compound & system & theory & remark & result \\
\hline
hydroxylated monoclinic ZrO₂(1̄11) with 4.5 bridging OH nm⁻² & reaction Zr(NMe2)4 → Zr(NMe2)3* + NMe2* (Zr(NMe2)4 = tetrakis(dimethylamido)zirconium) at a full inhibitor layer of (dimethylamino)trimethylsilane (bound by SiMe3(NMe2) + H* → SiC3H9* + C2H7N; 3.0 per nm²), 1.33 nm² of surface per supercell & r2SCAN+rVV10 & not checked against measurements; other bonds change too & E(adsorbed products) − E(separated reactants) 0.96 eV \\
amorphous-phase HfO₂ & reaction Hf-O + H2 → Hf-H + H-O of one molecule with one Hf-O bond, at one Hf–O–Hf linkage of 140°, 1.91 Å breaking bond selected for a low-energy final state, target Hf bonded to 6 O, leaving O to 2 Hf & r2SCAN+rVV10 & this method missed its lab check on reaction energies; a learned potential made the glass; the search is unsure in glasses with a metal; the attacked bond doesn't fully break & product-state energy with the free molecule plus empty glass as the zero of energy (negative = more stable) 0.14 eV \\
otherwise adsorbate-free Si(001) 2×1 surface with one As atom in the subsurface directly under the adsorption site & reaction H* + H* → H2(g) (recombinative desorption) at the two atoms of one dimer (Si-H and Si-H), slab model with a 2.36 nm² lateral cell & rev-vdW-DF2//r2SCAN+rVV10 & not checked against measurements & energy of reaction to the separated products 1.82 eV; energy of reaction to the adsorbed products (desorption not included) 1.75 eV; desorption energy of the gaseous product 0.07 eV \\
the reaction Hf(N(CH3)2)2(NH2)* + H* → Hf(N(CH3)2)(NH2)* + HN(CH3)2* on Hf/N-terminated HfN(100) & - & RPBE//rev-vdW-DF2 & this method puts whole depositions too far uphill; the program warned about an electronic state & surface reaction energy ΔE, each adsorbate in its own cell 0.48 eV \\
Si₀.₅Ge₀.₅(100)-(2×1), with one F on each dimer atom & etch step (*Si)GeF3 + F(g) → *Si• + GeF4(g) (F• breaking the last Ge-Si back bond, from the Ge side; once the site has reacted with 2 F2), four-coordinate germanium site, initial bond distances 1.70, 1.74 and 1.75 Å to fluorine and 2.38 Å to silicon, 1.22 nm² cell & r2SCAN+rVV10 & not checked against measurements; one random arrangement of the alloy & reaction energy from the separated reactants to the separated products -2.74 eV \\
elementary step cyclo[CH₂CH₂CH₂CHCH]* → cyclo[CH₂CH₂CHCHCH]* + H* on the Ru(101̄1) surface & - & RPBE//rev-vdW-DF2 & not checked against measurements & surface reaction energy ΔE, each adsorbate in its own cell -0.15 eV \\
NH₂NH(a) → NHNH(a) + H(a) on the Ir(111) surface with a preadsorbed fluorine density of 13.6 atoms/nm² & slab area 1.03 × 10⁻¹⁴ cm² per cell & RPBE//rev-vdW-DF2 & not checked against measurements & surface reaction energy ΔE, each adsorbate in its own cell 0.54 eV \\
surface step IrF₆* + AlH₃* → IrF₅* + AlH₃F* on the Al/Ir-terminated (110) face of IrAl & - & optB88-vdW//rev-vdW-DF2 & this method puts whole depositions too far uphill; the surface itself rearranges; a bond is so stretched that an adsorbate may be little more than its pieces & surface reaction energy ΔE, each adsorbate in its own cell -3.23 eV \\
Si(110) with every top Si atom bearing a single H & etch step (*Si)SiF3 + F(g) → *Si• + SiF4(g) (F• breaking the last Si-Si back bond; once the site has reacted with 2 HF), periodic surface cell, 1.25 nm² in area & rev-vdW-DF2//r2SCAN+rVV10 & not checked against measurements & reaction energy from the separated reactants to the separated products -5.39 eV; energy of the adsorbed product state with respect to the separated reactants -5.59 eV; product desorption energy 0.20 eV \\
reaction Al(C2H5)2(acac)* → Al(C2H5)(acac)* + C2H5* on Al/Sc-terminated Al3Sc(111) & acac: acetylacetonate & r2SCAN+rVV10//rev-vdW-DF2 & this method puts whole depositions too far uphill & surface reaction energy ΔE, each adsorbate in its own cell -0.27 eV \\
CH₃CH* → CH₃* + CH* on the Si-terminated C49-TiSi₂(021) surface (a < c < b) & - & r2SCAN+rVV10//rev-vdW-DF2 & not checked against measurements & surface reaction energy ΔE, each adsorbate in its own cell -1.07 eV \\
CH₃N(CH)CH₃(a) → CH₃N(C)CH₃(a) + H(a) on CoAl(110)-Al/Co & - & RPBE//rev-vdW-DF2 & not checked against measurements & surface reaction energy ΔE, each adsorbate in its own cell -1.29 eV \\
Al(CH₃)ClF* -> Al(CH₃)Cl* + F* on γ-TiAl(110) with Al termination & - & rev-vdW-DF2 & this method puts whole depositions too far uphill & surface reaction energy ΔE, each adsorbate in its own cell 0.39 eV \\
conversion of adsorbed NH₂ and adsorbed oxygen into adsorbed NH and adsorbed OH on Mo(111) & - & rev-vdW-DF2 & not checked against measurements & surface reaction energy ΔE, each adsorbate in its own cell 0.34 eV \\
clean Si(001)-2×1, with its top layer of Ge & reaction Ga (second layer) + Ge (top layer) → Ga (top layer) + Ge (second layer) (direct exchange between the top two layers; the two bonded atoms swap places directly, with no adatom or vacancy to help), 2.36 nm² cell & HSE06-D3(BJ)//r2SCAN+rVV10 & not checked against measurements; its electronic state is in doubt & reaction energy -0.38 eV \\
*HCHO → *CH₂ + *O on RuAl(100) (Al-terminated) & - & r2SCAN+rVV10//rev-vdW-DF2 & not checked against measurements & surface reaction energy ΔE, each adsorbate in its own cell -0.38 eV \\